{"formula": "LaMg5Rh6", "sg": "Cmmm", "xc": "r2SCAN", "N(EF) [per eV per atom]": 0.44}
{"formula": "UAcPO2", "sg": "Cmcm", "xc": "r2SCAN", "U-projected spin moment magnitude from a calculation with spin-orbit coupling [Bohr magnetons]": 1.21}